At the RPBE + defect scattering theory level, interstitial C paired with a monovacancy (C_i–V_Cu) in Cu (Fm-3m, no. 225) shows a dρ_0/dc (c → 0) of 8.63 μΩ cm per at.%.
At the RPBE + defect scattering theory level, interstitial O next to a vacancy of Al in Al4Ca (I4/mmm) (vacancy on the 4d Al site) (remark: not checked against measurements) shows a Tr(Δρ_0)/(3c) (c → 0) of 33.5 μΩ cm per at.%.
At the PBEsol + defect scattering theory level, interstitial O paired with a Zr vacancy (O_i–V_Zr) in ZrSi (Cmcm, no. 63) (remark: not checked against measurements) shows a Tr(Δρ_0)/(3c) (c → 0) of 68.1 μΩ cm per at.%.
According to RPBE + defect scattering theory, interstitial N paired with an Al vacancy (N_i–V_Al) in NiAl3 (Pnma, no. 62) (vacancy on the 4c Al site) (remark: not checked against measurements; a host atom left its site as it relaxed) has a Tr(Δρ_0)/(3c) (c → 0) of 45.2 μΩ cm per at.%.
At the r2SCAN + defect scattering theory level, interstitial H next to a vacancy of Nb in Al3Nb (I4/mmm) (D022 structure) (remark: not checked against measurements; only the initial slope, as a whole at.% may add far less; may not be converged with the cell's size) shows a Tr(Δρ_0)/(3c) (c → 0) of 76.9 μΩ cm per at.%, a dρ_0,a/dc (c → 0) of 81.2 μΩ cm per at.% and an out-of-plane (c-axis) residual resistivity per at.%, dilute limit of 68.3 μΩ cm per at.%.
According to PBEsol + defect scattering theory, off-center S on Ti's site in TiSi2 (Fddd, no. 70) (with a the shortest axis and c the longest) (remark: not checked against measurements; only metastable, as the same atoms are lower as a pair) has a Tr(Δρ_0)/(3c) (c → 0) of 27.1 μΩ cm per at.%.
According to r2SCAN + defect scattering theory, an added P atom in CoSi2 (Fm-3m, no. 225) (having taken the site of one Co, which it pushed off) (remark: not checked against measurements; a host atom left its site as it relaxed; probably only metastable against splitting into two defects) has a dρ_0/dc (c → 0) of 13.8 μΩ cm per at.%.
According to RPBE + defect scattering theory, the rearranged defect that began as C on Pt's site in Pt2Si (I4/mmm, no. 139) (remark: not checked against measurements; a host atom left its site as it relaxed) has a Tr(Δρ_0)/(3c) (c → 0) of 21.0 μΩ cm per at.%.
According to LAK + defect scattering theory, interstitial N paired with an Al vacancy (N_i–V_Al) in ZrAl3 (I4/mmm, no. 139) (vacancy on the 4d Al site, in a hole beside the vacant site, D023 structure) (remark: not checked against measurements) has a Tr(Δρ_0)/(3c) (c → 0) of 38.0 μΩ cm per at.%.
At the PBEsol + defect scattering theory level, interstitial N paired with an Al vacancy (N_i–V_Al) in Al3Cu2 (P-3m1, no. 164) (vacancy on the 2d Al site, in a hole beside the vacant site) (remark: not checked against measurements; only metastable, as the same atoms are lower as a pair) shows a Tr(Δρ_0)/(3c) (c → 0) of 33.0 μΩ cm per at.%.
At the LAK + defect scattering theory level, O at a vacancy of Pt near Pt on Al's site in Pt2Al3 (P-3m1) (replacing one 2d Al atom) (remark: not checked against measurements) shows a Tr(Δρ_0)/(3c) (c → 0) of 38.7 μΩ cm per at.%.
At the PBEsol + defect scattering theory level, interstitial N paired with a Ti vacancy (N_i–V_Ti) in TiAl3 (I4/mmm, no. 139) (D022 structure) (remark: not checked against measurements) shows a Tr(Δρ_0)/(3c) (c → 0) of 34.3 μΩ cm per at.%.
According to r2SCAN + defect scattering theory, interstitial C paired with a Hf vacancy (C_i–V_Hf) in HfSi2 (Cmcm, no. 63) (remark: not checked against measurements) has a Tr(Δρ_0)/(3c) (c → 0) of 80.4 μΩ cm per at.%, a dρ_0,a/dc (c → 0) of 52.1 μΩ cm per at.%, a b-axis residual resistivity per atomic percent in the dilute limit of 135 μΩ cm per at.% and an out-of-plane (c-axis) residual resistivity per at.%, dilute limit of 53.7 μΩ cm per at.%.
At the LAK + defect scattering theory level, N at a vacancy of Pd near Pd on Al's site in Pd2Al3 (P-3m1) (replacing one 1a Al atom) (remark: not checked against measurements; probably only metastable against splitting into two defects) shows a Tr(Δρ_0)/(3c) (c → 0) of 42.7 μΩ cm per at.%.
According to r2SCAN + defect scattering theory, interstitial C paired with a Si vacancy (C_i–V_Si) in NbSi2 (P6222, no. 180) (remark: not checked against measurements) has a Tr(Δρ_0)/(3c) (c → 0) of 44.4 μΩ cm per at.%, a dρ_0,a/dc (c → 0) of 50.5 μΩ cm per at.% and an out-of-plane (c-axis) residual resistivity per at.%, dilute limit of 32.3 μΩ cm per at.%.
At the PBEsol + defect scattering theory level, C at a vacancy of Al near Al on Ru's site in Al3Ru2 (I4/mmm, no. 139) (remark: not checked against measurements) shows a Tr(Δρ_0)/(3c) (c → 0) of 46.4 μΩ cm per at.%.
At the RPBE + defect scattering theory level, interstitial B next to a vacancy of V in VSi2 (P6222) (in a hole beside the vacant site) (remark: not checked against measurements; only the initial slope, as a whole at.% may add far less) shows a Tr(Δρ_0)/(3c) (c → 0) of 81.9 μΩ cm per at.%.